DFT results

| formula | space group | theory | result |
|---|---|---|---|
| ZrCu2Hg | Fm-3m | r2SCAN | formation energy per atom -0.2 eV per atom |
| K3SbS4 | I-43m | the Bethe-Salpeter equation (on r2SCAN's bands) | total oscillator strength of the first bright excitonic transition 2.04 per nm³; singlet–triplet exchange splitting of the lowest exciton 337.1 meV; f_osc (first bright exciton, optimal polarization) 2.0 per nm³; lowest singlet exciton binding energy from the Bethe–Salpeter equation 1.057 eV; energy of the first bright exciton relative to the lowest singlet 459 meV |